Calculated properties

indium zinc oxide (amorphous, 1 In per 5 Zn), Zn atom (with a share of the trapped electrons; neighbours O at 1.97, 2.04 and 2.16 Å; nearest metal In at 2.61 Å; 3.68 Å from the defect) at an O vacancy holding one H (charge -1; as H on metal; the missing O was bonded to 2 In and 2 Zn; nearest metals Zn at 1.8 Å, In at 2.3 Å, In at 2.4 Å, Zn at 2.7 Å and Zn at 3.6 Å) / r2SCAN ΔSCF (remark: not checked against measurements; a learned potential made the glass; it may ionize in a larger cell; metals trap two of the electrons, and in HSE06 such forms are almost never as stable as charge +1; without the cell's charged background, about 0.2 eV higher per unit of positive charge) / zinc 2p core-level binding energy minus its mean value in the film without defects 0.03 eV
gallium zinc oxide (amorphous, 1 Ga per 2 Zn), Zn atom (with a share of the trapped electrons; neighbours O at 1.97, 2.00 and 2.03 Å; nearest metal Ga at 2.37 Å; 2.61 Å from the defect) at interstitial H (charge -1; as a hydroxyl; nearest metals Zn at 2.4 Å, Zn at 2.5 Å, Zn at 2.6 Å, Zn at 2.6 Å and Ga at 3.2 Å) / LAK ΔSCF on r2SCAN geometries (remark: not checked against measurements; a learned potential made the glass; metals trap two of the electrons, and in HSE06 such forms are almost never as stable as charge +1; includes a lasting rearrangement of the glass; without the cell's charged background, about 0.2 eV higher per unit of positive charge) / zinc 2p core-level binding energy minus its mean value in the film without defects -0.45 eV
amorphous In-Ga-Zn oxide (In:Ga:Zn = 2:1:3), Zn atom (neighbours O at 1.95, 1.98 and 2.02 Å; H at 1.75 Å; nearest metal Zn at 3.11 Å; 1.75 Å from the defect) at interstitial H (charge -1; as H on metal; nearest metals Zn at 1.7 Å, In at 1.9 Å, Zn at 2.9 Å, Zn at 3.4 Å and Ga at 3.5 Å) / HSE06 ΔSCF on r2SCAN geometries (remark: not checked against measurements; a learned potential made the glass; usually not the lowest form at this charge; includes a lasting rearrangement of the glass; without the cell's charged background, about 0.2 eV higher per unit of positive charge) / zinc 2p core-level binding energy minus its mean value in the film without defects 0.66 eV
amorphous In-Zn oxide (In:Zn = 1:1), Zn atom (neighbours O at 1.95, 1.98, 2.00 and 2.07 Å; nearest metal Zn at 2.68 Å; 2.52 Å from the defect) at interstitial H (charge +1; as a hydroxyl; nearest metals Zn at 2.5 Å, Zn at 2.6 Å, Zn at 2.6 Å, In at 2.6 Å and In at 2.8 Å) / LAK ΔSCF on r2SCAN geometries (remark: not checked against measurements; a learned potential made the glass; without the cell's charged background, about 0.2 eV higher per unit of positive charge) / zinc 2p core-level binding energy minus its mean value in the film without defects 0.48 eV
amorphous In-Ga-Zn oxide (In:Ga:Zn = 5:1:6), Zn atom (neighbours O at 1.93, 1.95 and 1.96 Å; H at 1.73 Å; nearest metal Zn at 3.00 Å; 1.73 Å from the defect) at an O vacancy holding one H (charge -1; as H on metal; the missing O was bonded to 2 In and 2 Zn; nearest metals Zn at 2.0 Å, In at 2.0 Å, Zn at 2.2 Å, In at 2.4 Å and Zn at 3.1 Å) / LAK ΔSCF on r2SCAN geometries (remark: not checked against measurements; a learned potential made the glass; it may ionize in a larger cell; metals trap two of the electrons, and in HSE06 such forms are almost never as stable as charge +1; without the cell's charged background, about 0.2 eV higher per unit of positive charge) / zinc 2p core-level binding energy minus its mean value in the film without defects 0.01 eV
indium zinc oxide (amorphous, 1 In per 2 Zn), Zn atom (neighbours O at 1.94, 1.94 and 1.98 Å; H at 1.81 Å; nearest metal Zn at 2.73 Å; 1.81 Å from the defect) at an O vacancy holding one H (charge +1; as H on metal; the missing O was bonded to 4 Zn; nearest metals Zn at 1.9 Å, Zn at 1.9 Å, Zn at 2.0 Å, Zn at 2.5 Å and Zn at 3.5 Å) / LAK ΔSCF on r2SCAN geometries (remark: not checked against measurements; a learned potential made the glass; without the cell's charged background, about 0.2 eV higher per unit of positive charge) / zinc 2p core-level binding energy minus its mean value in the film without defects 0.46 eV
non-crystalline In–Ga–Zn oxide with [In]:[Ga]:[Zn] = 1:3:6, Zn atom (with a share of the trapped electrons; neighbours O at 1.92, 2.01 and 2.16 Å; nearest metal Zn at 2.43 Å; 1.52 Å from the defect) at an O vacancy (charge 0; the missing O was bonded to 1 Ga and 3 Zn; nearest metals Zn at 1.5 Å, Ga at 2.2 Å, Zn at 2.4 Å, Zn at 2.6 Å and Ga at 3.1 Å) / r2SCAN ΔSCF (remark: not checked against measurements; a learned potential made the glass; it may ionize in a larger cell) / zinc 2p core-level binding energy minus its mean value in the film without defects -0.51 eV
indium zinc oxide (amorphous, 1 In per 3 Zn), nearest metal to an H on metal at an O vacancy holding two H (charge 0) / LAK ΔSCF on r2SCAN geometries (remark: not checked against measurements; a learned potential made the glass; some sites include a lasting rearrangement of the glass) / Zn 2p core-level shift (CLS) averaged over 11 Zn sites and referenced to the mean Zn binding energy in the defect-free film 0.14 eV / ΔEB(Zn 2p) relative to the Zn average in the defect-free film (minimum of 11 Zn sites) -0.37 eV / XPS binding-energy shift of Zn 2p from the zinc average in the defect-free film (highest value among 11 sites where the probed atom is Zn) 0.47 eV / dispersion (1 s.d.) of zinc 2p core-level shifts among the 11 such sites occupied by zinc 0.22 eV